Simulation summary

HfO2 in Pca21, Y on Hf's site next to Y on Hf's site
functional: DFT (r2SCAN)
metastable (0/−) acceptor level above the valence band: 0.04 eV
metastable (−/2−) double acceptor level above the valence band: 0.14 eV